r²SCAN+rVV10 run on ZnAg2Br2Cl2(1 1 0) surface (No. 31) finished: ionization energy = 7.04 eV
r²SCAN+rVV10 run on zinc-blende InSb(1 1 0) surface (No. 216) finished: ionization energy = 4.73 eV [experiment: ionisation energy = 4.77 eV (single crystal, (110) face, photoelectric threshold)]